Calculated properties

cubic Gd3Mg4Ag8 (Fm-3m, #225) by DFT (r2SCAN) -> shear modulus μ 24 GPa, elastic modulus (E) 64 GPa